Computed values

silicon (Fd$\bar{3}$m), ordered alloy formed by replacing 1 out of every 16 Si atoms with Be, charge-neutral Si$_{15}$Be cell with F$\bar{4}$3m symmetry, sheared on the (111) plane in the [11$\bar{2}$] direction, remaining stresses relaxed to zero / r²SCAN / shear force per unit deformed area at 21% shear strain 7.06 GPa / shear force per unit deformed area at 24.5% shear strain 7.71 GPa / shear force per unit deformed area at 28% shear strain 8.02 GPa / shear force per unit deformed area at 31.5% shear strain 8.36 GPa / shear force per unit deformed area at 35% shear strain 8.65 GPa / shear force per unit deformed area at 38.5% shear strain 8.59 GPa
aluminum nitride (P6$_{3}$mc), ordered alloy formed by replacing 1 out of every 8 Al atoms with C, hexagonal wurtzite, P3m1-symmetric Al$_{7}$CN$_{8}$ cell with no net charge, shear deformation in the (10$\bar{1}$0)[$\bar{1}$2$\bar{1}$0] system, otherwise stress-free / r²SCAN (remark: run without spin, though a magnetic state lies lower at the highest stress) / shear force per unit deformed area at 19.2% shear strain 18.7 GPa / shear force per unit deformed area at 21% shear strain 18.9 GPa / shear force per unit deformed area at 22.8% shear strain 18.2 GPa / shear force per unit deformed area at 24.5% shear strain 15.5 GPa